## triclinic AgRhF6 in #2
r²SCAN results
calculated direct gap Eg^dir: 0.17 eV

## tetragonal copper magnesium tin selenide in #121
HSEsol results
calculated direct gap Eg^dir: 1.04 eV
density: 5.18 g/cm^3
signed distance to the hull of all other phases (positive above): 1 meV per atom
experiment: density = 5.188 g/cm³ (tetragonal, polycrystal, directly measured)

## Cs3NaPb4 in Cmcm
HSE results
calculated direct gap Eg^dir: 1.09 eV

## tetragonal LiTlS2 in #122
r²SCANh results
calculated direct gap Eg^dir: 2.18 eV
calculated band gap with SOC: 2.18 eV
density: 4.85 g/cm^3
signed distance to the hull of all other phases (positive above): -32 meV per atom

## Li2PtH4 in I4/mmm
HSE results
calculated direct gap Eg^dir: 1.75 eV

## hexagonal CsRbTe2 in #187
HSE results
calculated direct gap Eg^dir: 1.81 eV

## orthorhombic RbFe2F6 in #74
r²SCAN+U results
calculated direct gap Eg^dir: 0.81 eV

## cubic perovskite barium titanate
HSE results
calculated direct gap Eg^dir: 3.33 eV
density: 6.16 g/cm^3
signed distance to the hull of all other phases (positive above): 12 meV per atom
experiment: band gap = 3.41 eV (thermal gap from high-temperature equilibrium conductivity (above 600 C), conductivity minimum vs PO2), density = 6.02 g/cm³ (cubic)